Calculated properties

ordered Ta0.5Nb0.5Se4I0.5Cl0.5 in P1 was studied in rev-vdW-DF2, where its E_mix (ref. Ta2Se8ICl and Nb2Se8ICl, both P1) equals -0.271 meV atom⁻¹.